We ran DFT-HSE06 on a Ge substitutional on La adjacent to a Ge substitutional on La in A-type La2O3 (charge -1, spin 1/2, about C1 symmetry, nucleus: La with 7 O at 2.30 to 2.93 Å, 3.82 Å from the atom with the most spin) (remark: this charge is never the stable one; the isotropic part lacks core polarization) and found that its eigenvalue of the ¹³⁹La hyperfine interaction tensor with the smallest absolute value is 29.2 MHz, its intermediate-magnitude principal value of the ¹³⁹La hyperfine tensor is 29.3 MHz and its largest-magnitude principal value of the HFC tensor A(¹³⁹La) is 36.7 MHz.